Bi diffusion along the coincidence interface of Rh(111) with Ti-terminated TiN(111), matched at 16:13 surface cells, rotated by 13.9°, TiN strained by -0.4% and -0.4% by RPBE (remark: the same calculation in r2SCAN missed its lab check; an idealized interface) => migration energy of the substitutional bismuth–rhodium vacancy complex along [$\bar{1}$01] 1.81 eV, migration energy of the substitutional bismuth–rhodium vacancy complex along [1$\bar{2}$1] 1.81 eV